First-principles data

Q: What does DFT-r2SCAN give for the (110) surface of Hf2CuGa (Fm-3m) (4.6 Å film)?
A: The surface energy is 1.84 J/m2.

Task: estimate the DFT-r2SCAN result for a (110)-oriented full-Heusler AuBiSr2 surface (8.3 Å film).
Answer: surface energy 0.54 J/m2

Task: estimate the HSE12s result for a (110)-oriented ordered Hg0.5Zn0.5Te surface (I-42d, tetragonal) (6.7 Å film) (remark: doubtful: it includes the strain energy of another functional's geometry).
Answer: surface energy 0.23 J/m2

Task: estimate the DFT-HSE06 result for a (100)-oriented Cu2In2Sb surface (C2/m, monoclinic) (17.2 Å film) (remark: doubtful: it includes the strain energy of another functional's geometry).
Answer: surface energy 0.46 J/m2

Q: What does DFT-PBEsol give for the (0001) surface of hexagonal Gd2O3 (P-3m1) (17.5 Å film)?
A: The surface energy is 0.86 J/m2.

Task: estimate the SevenNet-0 (machine-learned potential) result for a (100)-oriented Ni2Pd5 surface (I4/mmm, tetragonal) (5.4 Å film).
Answer: surface energy 1.52 J/m2

Task: estimate the DFT-r2SCAN result for the (100) surface of TiW2 (I4/mmm) (11.0 Å film).
Answer: surface energy 3.30 J/m2

Task: estimate the WC result for the (101) surface plane of indium monotelluride (InTe) (I4/mcm, tetragonal) (5.4 Å film) (remark: doubtful: it includes the strain energy of another functional's geometry).
Answer: surface energy 0.25 J/m2

Q: What does N12 give for the (100) surface of Mg2HgZnSe4 (I-42m) (14.8 Å film) (remark: doubtful: it includes the strain energy of another functional's geometry)?
A: The surface energy is 0.63 J/m2.

Q: What does DFT-HSE06 give for a (100)-oriented PdTe5 surface (P2/m, monoclinic) (5.1 Å film) (remark: doubtful: it includes the strain energy of another functional's geometry)?
A: The surface energy is 0.32 J/m2.

Task: estimate the DFT-HSE06 result for the (11-20) surface of Bi2AsS (R-3m) (4.0 Å film) (remark: doubtful: it includes the strain energy of another functional's geometry).
Answer: surface energy 0.17 J/m2

Q: What does PET-MAD-S 1.6 (machine-learned potential) give for a (10-10)-oriented Ga5IrSc3 surface (P-62m, hexagonal) (11.4 Å film)?
A: The surface energy is 1.62 J/m2.

Task: estimate the PET-MAD-S 1.6 (machine-learned potential) result for a (010)-oriented AgAl3 surface (Pmmn, orthorhombic) (8.0 Å film).
Answer: surface energy 1.14 J/m2

Q: What does MS-B86bl give for the (100) surface of USiSe (I4/mmm) (7.7 Å film) (remark: doubtful: it includes the strain energy of another functional's geometry)?
A: The surface energy is 1.20 J/m2.

Q: What does SevenNet-0 (machine-learned potential) give for a (110)-oriented CrMo4Ta3 surface (P4/mmm, tetragonal) (11.1 Å film)?
A: The surface energy is 2.53 J/m2.

Task: estimate the DFT-HSE06 result for a (110)-oriented Fe4RuZr5 surface (P4/mmm, tetragonal) (6.7 Å film) (remark: doubtful: it includes the strain energy of another functional's geometry).
Answer: surface energy 1.70 J/m2